| Crystal | Case | Functional | Remark | Hf 4f7/2 CLS relative to the substrate component [eV] |
|---|---|---|---|---|
| bare (-111) surface of monoclinic HfO$_{2}$ | surface Hf atom (bonded to 6 O, and to Se of the adsorbate; 1.3 Å below the adsorbate-free surface's top heavy atom; one of 2 alike) beside reacted H2Se (split into HSe (on Hf) and H (on O)), adsorbed at an areal density of 0.76/nm² | HSE06 ΔSCF on r²SCAN+rVV10 geometries | its lab check passed, but had no case like this; other products may be lower; less sure for a transition metal in a compound | 0.01 |